Computed values

CaMg2As2 (P-3m1) by HSE06 => HSE06 hole complexity factor 1.2, smallest eigenvalue of the HSE06 hole effective mass tensor 0.20 mₑ, largest eigenvalue of the HSE06 hole effective mass tensor 0.84 mₑ, minimum same-k energy spacing between the topmost valence band and the next near the valence band maximum in HSE06 0.03 eV, assured hole Fermi surface complexity factor (HSE06) 1.2, assured valence-band density of states effective mass at the HSE06 level 0.45 mₑ
ZnBe2Se3 (Imm2) by HSE06 => HSE06 hole complexity factor 1.2, smallest eigenvalue of the HSE06 hole effective mass tensor 0.27 mₑ, largest eigenvalue of the HSE06 hole effective mass tensor 1.57 mₑ, minimum same-k energy spacing between the topmost valence band and the next near the valence band maximum in HSE06 0.07 eV, assured hole Fermi surface complexity factor (HSE06) 1.2, assured valence-band density of states effective mass at the HSE06 level 0.58 mₑ
MgPH (Ama2) by HSE06 => HSE06 hole complexity factor 1.6, smallest eigenvalue of the HSE06 hole effective mass tensor 0.24 mₑ, largest eigenvalue of the HSE06 hole effective mass tensor 1.32 mₑ, minimum same-k energy spacing between the topmost valence band and the next near the valence band maximum in HSE06 0.69 eV, assured hole Fermi surface complexity factor (HSE06) 1.6, assured valence-band density of states effective mass at the HSE06 level 0.72 mₑ
MgZnBe2Te4 (P2_1) by HSE06 => HSE06 hole complexity factor 0.9, smallest eigenvalue of the HSE06 hole effective mass tensor 0.39 mₑ, largest eigenvalue of the HSE06 hole effective mass tensor 0.94 mₑ, minimum same-k energy spacing between the topmost valence band and the next near the valence band maximum in HSE06 0.05 eV, assured hole Fermi surface complexity factor (HSE06) 0.9, assured valence-band density of states effective mass at the HSE06 level 0.51 mₑ